Calculated properties

an O vacancy with 2 N in place of 2 O beside it near the interface of amorphous Al2O3 on amorphous In3GaZn2O8 (0.4 Å into the amorphous In3GaZn2O8 from interface 1) was studied in HISS (remark: one site in one model; a metastable level in HSE06; the glass itself may hold the carrier; involves a charge at which two N have bonded as N2 or its anion; includes a wider rearrangement of the stack; an unsure charge correction; the same calculation in HSE06 missed its lab check), where its thermodynamic charge-state transition energy (+5/+4) measured from the valence band top of amorphous In3GaZn2O8 equals 2.39 eV. the oxygen vacancy (V_O) with adjacent lanthanum-for-hafnium substitution (2 La for 2 Hf) near the interface of amorphous In3GaZn2O8 with amorphous HfO2 (0.1 Å into the amorphous HfO2 from interface 1) was studied in HSE06 (remark: one site in one model; a metastable level; involves a charge at which the stack's own anions bond to each other; this method missed its lab check), where its thermodynamic charge-state transition energy (+2/+1) measured from the valence band top of amorphous In3GaZn2O8 equals 1.33 eV.